DFT results

Crystal & Symmetry & System & Theory & Remark & Substitution energy [eV] \\
\hline
MgScCu2 & P4/mmm & Au substituting for Cu, 1 in 16 & SevenNet-0 (machine-learned potential) & - & -0.98 \\
hexagonal ordered In$_{0.5}$Ga$_{0.5}$Se & No. 187 & chlorine on the selenium site (site 2 of 4), site fraction 1/24 & HSE06+D3(BJ) & doubtful: it includes the strain energy of another functional's geometry & 1.24 \\
MgCdHg2Te4 & R3m & Al substituting for Cd, 1 in 4 & PBEsol & doubtful & 0.57 \\
inverse trirutile WV$_2$O$_6$ & - & tantalum on the tungsten site, site fraction 1/4 & BLYP & doubtful: it includes the strain energy of another functional's geometry & -2.63 \\
rhombohedral Sr$_2$YAsO$_6$ & No. 148 & silicon on the arsenic site, site fraction 1/4 & r2SCAN & - & -2.16 \\
monoclinic HgZn$_2$Te$_3$ & No. 8 & chlorine on the tellurium site (site 1 of 6), site fraction 1/18 & HSE06 & doubtful: it includes the strain energy of another functional's geometry & 0.65 \\
trigonal HfCuZn & No. 157 & palladium on the copper site (next to 6 Hf and 3 Zn), site fraction 1/9 & r2SCAN & - & -0.88 \\
MgGeAs2 & I-42d & In substituting for Ge, 1 in 8 & PBEsol+D3(BJ) & doubtful: it includes the strain energy of another functional's geometry & 0.60 \\
orthorhombic CaY$_2$O$_4$ & No. 63 & strontium on the yttrium site, site fraction 1/8 & HSE06 & - & 5.10 \\
hexagonal ZrNbAlC & No. 186 & germanium on the aluminum site, site fraction 1/8 & PBEsol & - & -0.45 \\
trigonal TaCrGaC & No. 164 & selenium on the carbon site (next to 6 Cr), site fraction 1/8 & PET-OMat-S (machine-learned potential) & - & 2.17 \\
4Hb-TaSe2 & P63/mmc & Ga substituting for Ta (site 2 of 2), 1 in 12 & HSE06 & doubtful: it includes the strain energy of another functional's geometry & 3.33 \\
tetragonal Ba$_2$Al & No. 139 & lead on the aluminum site, site fraction 1/9 & r2SCAN & - & -1.25 \\
rhombohedral LiN$_3$ (lithium azide) & No. 166 & oxygen on the nitrogen site (1-fold site), site fraction 1/24 & HSE06 & doubtful: it includes the strain energy of another functional's geometry & 0.97 \\
NiGa5 & I4/mcm & Co substituting for Ni, 1 in 4 & r2SCAN+rVV10 & doubtful & 0.28 \\
InGaZnO4 & R3m & Si substituting for O (next to 3 Ga), 1 in 28 & r2SCAN+rVV10 & - & 6.95 \\